1. hexagonal lanthanum sesquioxide, Ni on the La site (Ni_La), charge +1, spin 2, about Cs symmetry, nucleus: La with 7 O at 2.35 to 2.79 Å, 3.93 Å from the atom with the most spin, mean of 2 alike: DFT-HSE06 (remark: hardly checked against measurements for such a metal; a lower, rearranged state exists; the isotropic part lacks core polarization) eigenvalue of the ¹³⁹La hyperfine interaction tensor with the smallest absolute value 3.52 MHz, principal ¹³⁹La hyperfine coupling of second-largest magnitude 3.81 MHz, largest-magnitude principal value of the ¹³⁹La hyperfine tensor 6.53 MHz
2. ordered Hf₀.₅Zr₀.₅O₂ [Pc, no. 7], La–Sc complex (La_Hf–Sc_Hf), polar orthorhombic phase, Hf and Zr in alternate (001) planes, charge -1, spin 1/2, about C1 symmetry, nucleus: La with 8 O at 2.30 to 2.94 Å, part of the defect, 2.31 Å from the atom with the most spin: DFT-HSE06 (remark: this charge is never the stable one; the isotropic part lacks core polarization) eigenvalue of the ¹³⁹La hyperfine interaction tensor with the smallest absolute value 86.2 MHz, principal ¹³⁹La hyperfine coupling of second-largest magnitude 86.9 MHz, largest-magnitude principal value of the ¹³⁹La hyperfine tensor 225 MHz